Compound, System, Method, Remark, Result
"bare cubic TaN(100), distorted", "C atom (bonded to 2 H, O and C; one of 4 alike) of intact adsorbed Si(OEt)4, coverage 0.65 per nm²", RPBE ΔSCF on r²SCAN+rVV10 geometries, "its lab check passed, but had no case like this; the thin slab distorts; the surface is metastable, as it has a lower form; the slab is probably too thin, so it may be 0.4 eV off; the hole is probably overscreened in this small cell", "C 1s core-level binding energy (CLBE, Fermi-level reference, aligned to one measured peak) 287.33 eV"
"Ir(111)-(2×2)-O (θ = 1/4, fcc sites)", "C atom (bonded to 3 H and B; one of 3 alike) of intact adsorbed BMe3, adsorbed at an areal density of 0.98/nm²", r²SCAN ΔSCF on r²SCAN+rVV10 geometries, "its lab check passed, but had no case like this", "C 1s core-level binding energy (CLBE, Fermi-level reference, aligned to one measured peak) 281.87 eV"
amorphous InGaZnO4 with 6.9 OH per nm², "C atom (in C2H5Al; bonded to 3 H and C) of the adsorbed product of the step O-H* + O-AlEt2* → (O)2AlEt* + C2H6 (earlier: AlEt3 monomer binds at O-H and loses Et as C2H6), coverage 0.86 per nm²", PBEsol ΔSCF on r²SCAN+rVV10 geometries, "its lab check passed, but had no case like this; one small patch, and a learned potential made the glass; the surface is metastable, as it has a lower form; the product may have lower forms", "E_B(C 1s) (adsorbate-free surface E_vac = 0, calibrated to one experimental line) 288.95 eV"
pristine ruthenium (0001) substrate, "C atom (bonded to 3 H and O) of intact adsorbed Hf(MeCp)2Me(OMe), adsorbed at an areal density of 0.63/nm²", r²SCAN ΔSCF on r²SCAN+rVV10 geometries, "its lab check passed, but had no case like this; partly dissociated, with a bond stretched by over 18%; at best metastable, as a reacted form is lower", "C 1s core-level binding energy (CLBE, Fermi-level reference, aligned to one measured peak) 286.02 eV"
clean (111) surface of Cu2O, "C atom (bonded to 3 H and C; one of 2 alike) of intact adsorbed Ru(EtCp)2, adsorbed at an areal density of 0.81/nm²", PBEsol ΔSCF on r²SCAN+rVV10 geometries, "its lab check passed, but had no case like this; another termination may be more stable; the surface is metastable, as it has a lower form", "E_B(C 1s) (adsorbate-free surface E_vac = 0, calibrated to one experimental line) 289.88 eV"
chlorinated α-Al2O3(0001) surface with 5.1 nm⁻² terminal Cl and 5.1 nm⁻² bridging OH, "C atom (in C9H21O3Ti; bonded to H, O and 2 C; one of 3 alike) of the adsorbed product of the step O-H* + Ti(OiPr)4 → O-Ti(OiPr)3* + iPrOH, adsorbed at an areal density of 0.73/nm²", r²SCAN ΔSCF on r²SCAN+rVV10 geometries, "its lab check passed, but had no case like this; the product may have lower forms", "E_B(C 1s) (adsorbate-free surface E_vac = 0, calibrated to one experimental line) 293.13 eV"
"zinc-blende ZnS(110), with one H2S for each top Zn, a third of them split into SH and H", "C atom (in C5H16NSi, which has no bond to the surface; bonded to 3 H and N; one of 2 alike) of reacted SiMe3(NMe2) (turned into C5H16NSi (with H from the slab, with no bond to the surface)), coverage 0.82 per nm²", HSE06 ΔSCF on r²SCAN+rVV10 geometries, "its lab check passed, but had no case like this; the surface is metastable, as it has a lower form; other products may be lower", "E_B(C 1s) (adsorbate-free surface E_vac = 0, calibrated to one experimental line) 291.78 eV"
F/a-HfO2 at 6.7 F atoms nm⁻², "C atom (bonded to H, 2 C and Ru, and to Hf of the surface) of intact adsorbed Ru(EtCp)2, adsorbed at an areal density of 0.84/nm²", HSE06 ΔSCF on r²SCAN+rVV10 geometries, "its lab check passed, but had no case like this; one small patch, and a learned potential made the glass; the surface is metastable, as it has a lower form", "E_B(C 1s) (adsorbate-free surface E_vac = 0, calibrated to one experimental line) 290.24 eV"